First-principles data

When the reaction HCl* → Cl* + H* on Al/Co-terminated CoAl(110) is calculated with RPBE//rev-vdW-DF2 (remark: not checked against measurements), the reaction energy with each species adsorbed separately is -1.63 eV.

We ran LDA on tetragonal (P42/nmc) HfO2 with Lu on 12.5% of the cation sites and compensating vacancies on 3.12% of the O sites (stress-free, one quasi-random Hf28Lu4O62 cell) (remark: the same calculation in r2SCAN+rVV10 missed its lab check) and found that its energy relative to the polar orthorhombic Pca2_1 phase is -9.4 meV per formula unit.

When the reaction 1/2 S2(g) → S(surface) on clean Ir(111) surface after uptake of 7.9 S atoms/nm² (0.76 nm² supercell) is calculated with rev-vdW-DF2//r2SCAN+rVV10 (remark: r2SCAN+rVV10 missed its lab check), the cumulative average reaction energy up to this coverage, starting from zero is -2.40 eV and the avg. reaction energy, initial coverage 5.2 nm⁻², final coverage as stated is -1.20 eV.

We ran transition-state theory on r2SCAN+rVV10 on the reaction Si-CH3 + HF → Si-F + CH4 of one molecule with one Si-CH3 bond in organosilicate glass (SiCOH) with two methyl groups to three Si (modelled as Si27C18O45H54) (at one 1.84 Å bond picked for a low product, with the attacked Si bonded to 3 O and 1 C, and the leaving C to 3 H and 1 Si at angles of 107°, 112° and 113° to the bond) (remark: not checked against measurements; the glass is a bond-switching model; may be several orders of magnitude too high; no tunnelling or back reaction) and found that its base-10 logarithm of the unimolecular rate constant in s⁻¹ for reaction of the pre-reactive complex at 25 °C is -14.0 and its log10(r/s⁻¹) for the per-bond rate r at 25 °C and an equilibrium gas pressure of 1 bar is -17.0.

We ran PBE0-D3(BJ)//ωB97X-D3(BJ) on the gas-phase dissociative electron attachment e⁻ + n-C6H14 → CH3CHCH2CH2CH2CH3 + H⁻ (parent molecule: hexane) (remark: not checked against measurements) and found that its 0 K thermochemical limit for the reaction is 3.40 eV.

We ran RPBE//rev-vdW-DF2 on SiCl3I adsorbed on Si-terminated IrSi(011) (axes b < a < c) (remark: the same calculation in rev-vdW-DF2 missed its lab check) and found that its E_ads (negative if bound) is 0.30 eV and its formation energy ΔEf with respect to gaseous HCl, SiH4, HI and H2 is -2.31 eV.

When Mg/Ti co-substituted wurtzite GaN with cation-site fractions of 4.17% Mg and 4.17% Ti (stress-free, Ga44Mg2Ti2N48 SQS supercell, one configuration) is calculated with r2SCAN+rVV10, the effective CN of Ga is 4.0, the average length of bonds to Ga is 1.945 Å, the effective CN of Mg is 4.0, the average length of bonds to Mg is 2.040 Å, the effective CN of Ti is 4.0 and the average length of bonds to Ti is 1.926 Å.

When tBuNH2 adsorbed on fluorinated α-Al2O3(0001), with 15.3 bridging F per nm² (not dissociated, surface concentration 0.73E14 cm-2) is calculated with rev-vdW-DF2//r2SCAN+rVV10 (remark: not checked against measurements), the adsorption energy E_ads (negative = exothermic) is -0.32 eV.

When a Ga atom (bonded to 5 O; 3.93 Å from the defect) at an O vacancy (charge 0; the missing O was bonded to 2 In, 1 Ga and 1 Zn; nearest metals Zn at 1.4 Å, In at 2.3 Å, In at 2.4 Å, Ga at 2.4 Å and Zn at 3.5 Å) in a-InGaZnO (In:Ga:Zn = 2:1:1) is calculated with LAK on r2SCAN geometries (remark: such values missed their lab check; a learned potential made the glass; it may ionize in a larger cell), the ⁷¹Ga quadrupolar coupling constant C_Q is 13.0 MHz.

We ran r2SCAN on P63mc 4H-SiC with 2.78% P occupancy of the Si sublattice (1.3×10²¹ cm⁻³) (neutral dopant in a periodic supercell, quasi-cubic site with 4 C neighbors, undoped r2SCAN lattice parameters, 3m site symmetry, without SOC) (remark: the same calculation in HSE06 missed its lab check; another form is close in energy, and other methods may prefer it) and found that its calculated ΔEg on doping (host-like band edges) is -0.021 eV.

We ran r2SCAN on a Zn atom (bonded to 4 O; 3.08 Å from the defect) at an O vacancy holding two H (charge +2; as one H on metal and a hydroxyl; the missing O was bonded to 1 In, 1 Ga and 2 Zn; nearest metals Zn at 1.7 Å, Ga at 2.0 Å, Zn at 2.1 Å, In at 3.0 Å and Ga at 3.4 Å) in a-InGaZnO (In:Ga:Zn = 3:1:2) (remark: not checked against measurements; a learned potential made the glass; includes a lasting rearrangement of the glass; without the cell's charged background, about 0.2 eV higher per unit of positive charge; with the core hole its sign may differ) and found that its Zn 1s BE shift (initial state only) vs. mean Zn BE of the defect-free film is 0.07 eV and its initial-state Zn 1s core-level binding energy shift relative to the same atom in the defect-free structure is -0.04 eV.

We ran HSE06 on r2SCAN geometries on an O atom (neighbours Zn at 1.88 Å (which has 2 O), Zn at 1.90 Å (4 O), In at 2.14 Å (5 O); 3.37 Å from the defect) at an O vacancy holding one H (charge 0; as H on metal; the missing O was bonded to 2 In, 1 Ga and 1 Zn; nearest metals Zn at 1.6 Å, In at 2.1 Å, In at 2.7 Å, Ga at 3.2 Å and Zn at 3.5 Å) in low-density a-InGaZnO4 model with ρ = 5.53 g·cm⁻³ (remark: not checked against measurements; a learned potential made the glass; this form is never the stable one in HSE06) and found that its isotropic hyperfine interaction constant of the ¹⁷O nucleus is -32.5 MHz, its principal value of A(¹⁷O) with the smallest magnitude is -23.3 MHz, its intermediate-magnitude principal component of the oxygen-17 hyperfine interaction is -23.7 MHz and its largest-magnitude principal value of the ¹⁷O hyperfine tensor is -50.3 MHz.